| formula | space group | case | observed | method | remark | result |
|---|---|---|---|---|---|---|
| In2AlN3 | Cmc21 | (100) surface, 10.2 Å film | - | PW91 | - | electron affinity 4.12 eV |
| gallium lanthanum yttrium oxide (Ga2LaYO6) | #155 | - | - | DFT-PBE | - | volume 11.8 Å³ per atom |
| SnO | Pmn21 | sheet, 1 layer | SnO (P4/nmm): electron affinity = 3.8 eV (printed film about 4 nm thick, UPS) | HSE06+D3(BJ)-ATM | - | electron affinity 2.57 eV |
| 2H-stannic sulfide | #164 | 2D sheet, 2 layers | SnS2 (P-3m1): electron affinity = 4.16 eV (single crystal, 300 K, slight surface contamination, possible band bending, XPS and IPES) | PBE+D3(BJ) | - | electron affinity 5.20 eV |
| Pt3In5Ga | I-4m2 | - | - | PET-OMat-S (machine-learned potential) | - | lowest optical phonon at the zone centre (negative if imaginary) 46.89 cm⁻¹ |
| Sc5Al2N7 | C2/m | - | - | DFT-PBEsol | - | formation energy -1.80 eV per atom |
| potassium zinc phosphide (K4ZnP2) | #166 | - | - | PW91 | doubtful: it includes the strain energy of another functional's geometry | formation energy -0.44 eV per atom |
| Ge2SiN4 | #11 | neutral vacant N site (Va_N) (site 2 of 4), 28-atom cell | - | PBE+rVV10L | - | calculated widest gap near the Fermi level 1.057 eV; calculated gap between filled and empty levels 0.000 eV |
| B2NP(11-20) surface | #156 | 4.3 Å film | - | HSE06@PBE | - | calculated band gap 0.97 eV |
| C40 moly disilicide | - | neutral Li interstitial (Li_i), 27-atom cell, Mo-rich | - | WC | doubtful: it includes the strain energy of another functional's geometry | formation energy 4.87 eV |
| ThCr2Si2 | I4/mmm | Zr substituting for Th, 1 in 5 | - | DFT-PBEsol | - | density of states within about 0.4 eV of the Fermi level 0.809 states/eV per atom; net spin moment of the cell 0.000 μB; largest spin moment on one atom 1.903 μB |
| Ge3Si2 | R-3m | neutral Si interstitial, 30-atom cell, Ge-rich | - | PET-OMat-S (machine-learned potential) | - | formation energy 3.31 eV |
| B2 RhAl | #221 | neutral Al on the Rh site (Al_Rh), 32-atom cell, Rh-rich | - | DFT-r2SCAN | - | formation energy 5.23 eV |
| Sc4InN5 | R-3m | - | - | MACE-MPA-0 (machine-learned potential) | - | bulk modulus 183 GPa |
| Hf2ZrGeO8 | #25 | - | - | revPBE | - | calculated band gap 4.05 eV |
| CuPt-ordered AlGaAs2(11-20) surface | #160 | 8.1 Å film | - | PBE+D3(BJ) | - | ionization potential 5.17 eV |
| Al2MnCu | P4/mmm | (110) surface, 8.0 Å film | - | DFT-PBE | - | surface energy 1.50 J/m² |
| β-lithium metagallate | - | - | - | DFT-PBEsol | - | mean electron effective mass 0.40 electron masses |
| Ag4GeCS6 | #8 | - | - | DFT-r2SCAN | doubtful: it includes the strain energy of another functional's geometry | formation energy -0.07 eV per atom |
| osmium tin sulfide (OsSnS) | #31 | - | - | DFT-PBE | doubtful: it includes the strain energy of another functional's geometry | formation energy -0.14 eV per atom |
| YAlO3 | R32 | N substituting for O (next to 2 Al and 2 Y), 16.7% N | - | DFT-r2SCAN | - | calculated widest gap near the Fermi level 2.539 eV; calculated gap between filled and empty levels 1.122 eV |
| magnesium indium hafnium oxide (MgIn2HfO6) | #164 | (11-20) face, 3.5 Å film | - | DFT-PBEsol | - | surface energy 0.61 J/m² |
| Ti-Nb-Al compound TiNbAl6 | #12 | Ga-for-Al substitution (Ga_Al) (next to 8 Al, 1 Nb and 3 Ti), 1 in 18 | - | r2SCAN+D3(BJ) | - | substitution energy 0.04 eV |
| sodium niobium oxide (NaNb2O5) | #65 | - | - | DFT-PBEsol | - | calculated band gap 0.00 eV |
| cerium nickel arsenide (CeNiAs) | #194 | - | - | DFT-r2SCAN | doubtful: it includes the strain energy of another functional's geometry | formation energy -1.12 eV per atom |
| TiTaGeSi3 | C2 | (100) surface, 4.3 Å film | - | PET-OMAD-S (machine-learned potential) | - | surface energy 1.74 J/m² |
| Ta-Nb-Ru compound TaNbRu2 | #123 | (110) face, 4.3 Å film | - | DFT-PBE | - | work function 3.96 eV |
| anhydrous lithium hydroxide | #129 | 2D sheet, 1 layer | - | PBE+D3(BJ) | - | ionization potential 5.12 eV |
| Si5C4Ge | #8 | Ga-for-Si substitution (Ga_Si) (site 2 of 5), 1 in 15 | - | DFT-PBE | - | lattice constant a 10.88 Å; lattice constant b 3.164 Å; lattice constant c 8.087 Å; mean distance from the doped site to its 3 nearest neighbours 2.030 Å; change in volume per atom 0.833 % |
| Sn4S3Se3Te2 | #6 | - | - | DFT-PBE | - | density of states within about 0.4 eV of the Fermi level 0.175 states/eV per atom |
| ε-tantalum(III) nitride(10-10) surface | #189 | 12.0 Å film | TaN (phase not stated): work function = 4.3 eV (film, approximate, gate metal) | DFT-PBE | - | work function 4.43 eV |
| In-Ag-Sn compound In2AgSn | #123 | - | - | DFT-PBE | - | volume 24.5 Å³ per atom |